DFT results

r²SCAN on HSE06 geometries gives the v_B-C_N associate in hexagonal BN (at the measured lattice, charge -1, spin 1/2, about C1 symmetry, nucleus: N with 3 B at 1.42 to 1.63 Å, part of the defect, 2.82 Å from the atom with the most spin) (remark: a lower, rearranged state exists) a ¹⁴N nuclear quadrupole coupling constant of -2.71 MHz and a Voronoi atomic spin population ρ of 0.004 electrons.
r²SCAN on HSE06 geometries gives Zr on Al's site next to a vacancy of Al in wurtzite AlN [P63mc] (charge +1, spin 3/2, about Cs symmetry, nucleus: N with 2 Al at 1.84 to 1.85 Å and 1 Zr at 1.96 Å, 3.27 Å from the atom with the most spin) (remark: the ground state is unsure; the sign means little, as η is near 1) a ¹⁴N nuclear quadrupole coupling constant of -1.62 MHz.
r²SCAN on HSE06 geometries gives Fe on Ga's site next to interstitial N in wurtzite GaN [P63mc] (charge +1, spin 5/2, about C1 symmetry, nucleus: N with 1 N at 1.25 Å, 2 Ga at 2.01 to 2.09 Å and 1 Fe at 2.03 Å, part of the defect, 2.03 Å from the atom with the most spin) (remark: a state with opposed spins is lower; not HSE06's ground state) a ¹⁴N nuclear quadrupole coupling constant of -0.94 MHz and a Voronoi atomic spin population ρ of 0.182 electrons.